DFT results

1. InGaZnO4 with an amorphous structure, O atom (bonded to 3 In and 1 Zn; 3.43 Å from the defect) at an O vacancy (charge 0; the missing O was bonded to 1 In and 3 Zn; nearest metals In at 1.5 Å, Zn at 2.0 Å, Zn at 2.1 Å, Zn at 2.2 Å and Ga at 3.9 Å): r2SCAN (remark: not checked against measurements; a learned potential made the glass; with the core hole its sign may differ) initial-state contribution to the O 1s binding energy shift from the average over O atoms in the defect-free film 0.40 eV, initial-state oxygen 1s core-electron binding energy minus that of the same atom without the defect 0.11 eV